1. tetragonal Nb4Si3 in #140: r2SCAN meta-GGA crystallographic density Dx 6.83 g/cc, signed distance to the hull of all other phases (positive above) 43 meV per atom, cohesion energy 6.33 eV/atom, total density of states (TDOS) at EF 0.43 per eV per atom
2. Tl4O(CO3) in P21: r2SCAN meta-GGA crystallographic density Dx 7.79 g/cc, signed distance to the hull of all other phases (positive above) 48 meV per atom, cohesion energy 4.03 eV/atom
3. cubic BaTe in #221: r2SCAN+rVV10 crystallographic density Dx 5.87 g/cc, signed distance to the hull of all other phases (positive above) 142 meV per atom, cohesion energy 4.32 eV/atom [experiment: BaTe (Fm-3m): density = 5.13 g/cm³ (298 K), cohesive energy = 707 kJ/mol (heats of formation)]
4. tetragonal RbU2O6 in #99: r2SCAN+U crystallographic density Dx 7.10 g/cc, signed distance to the hull of all other phases (positive above) 49 meV per atom
5. Y2TiS5 in P1, no spin: r2SCAN+rVV10 crystallographic density Dx 4.06 g/cc, cohesion energy 5.61 eV/atom, total density of states (TDOS) at EF 0.306 per eV per atom
6. orthorhombic Mg2NiP2 in #26: r2SCAN+rVV10 crystallographic density Dx 3.54 g/cc, signed distance to the hull of all other phases (positive above) 153 meV per atom, cohesion energy 3.69 eV/atom, total density of states (TDOS) at EF 0.51 per eV per atom
7. orthorhombic YPdRuO5 in #62: r2SCAN meta-GGA crystallographic density Dx 6.08 g/cc, signed distance to the hull of all other phases (positive above) 146 meV per atom, cohesion energy 5.32 eV/atom
8. trigonal Pr2PtGeRu2O12 in #149: r2SCAN+rVV10 crystallographic density Dx 6.70 g/cc, signed distance to the hull of all other phases (positive above) 12 meV per atom
9. cubic Mg2Ni6Ga5 in #200: r2SCAN meta-GGA crystallographic density Dx 7.28 g/cc, signed distance to the hull of all other phases (positive above) 22 meV per atom, cohesion energy 3.86 eV/atom, total density of states (TDOS) at EF 0.49 per eV per atom
10. monoclinic FeScTaO5 in #14: r2SCAN+U crystallographic density Dx 5.83 g/cc, signed distance to the hull of all other phases (positive above) 15 meV per atom
11. BaCaS2 in R-3m: r2SCAN meta-GGA crystallographic density Dx 3.60 g/cc, signed distance to the hull of all other phases (positive above) 55 meV per atom, cohesion energy 4.90 eV/atom
12. tetragonal Ni2MoO5 in #141: r2SCAN+U crystallographic density Dx 4.78 g/cc, signed distance to the hull of all other phases (positive above) 137 meV per atom
13. monoclinic CdAl3Sb5 in #5: r2SCAN+rVV10 crystallographic density Dx 4.81 g/cc, signed distance to the hull of all other phases (positive above) 46 meV per atom, cohesion energy 3.08 eV/atom
14. monoclinic CaBi2SiO6 in #11: r2SCAN meta-GGA crystallographic density Dx 6.91 g/cc, signed distance to the hull of all other phases (positive above) 21 meV per atom, cohesion energy 5.10 eV/atom
15. SrCoSb2S5 in P4/mbm: r2SCAN meta-GGA crystallographic density Dx 4.39 g/cc, signed distance to the hull of all other phases (positive above) 215 meV per atom, cohesion energy 3.58 eV/atom, total density of states (TDOS) at EF 0.23 per eV per atom
16. monoclinic Si4SO10 in #5: r2SCAN+rVV10 crystallographic density Dx 2.23 g/cc, signed distance to the hull of all other phases (positive above) 45 meV per atom, cohesion energy 6.00 eV/atom